Simulation summary

With r2SCAN+rVV10, we obtain for the (0001) surface of CdCl2 in P-3m1 a semilocal electron affinity of 4.14 eV and a semilocal ionisation energy of 8.33 eV.
With r2SCAN+rVV10, we obtain for the (100) facet of AsP3S6 in No. 11 a semilocal electron affinity of 3.89 eV and a semilocal ionisation energy of 6.11 eV.
With r2SCAN+rVV10, we obtain for the (001) facet of Ba2SrTeO6 in No. 87 (remark: from the mean of two faces 0.5 eV apart; about 1.5 eV more on a face of like energy) a semilocal electron affinity of 0.44 eV and a semilocal ionisation energy of 4.81 eV.
With r2SCAN+rVV10, we obtain for the (001) facet of Cs4Li3MgSbTe3 in No. 129 a semilocal electron affinity of 0.54 eV and a semilocal ionisation energy of 1.75 eV.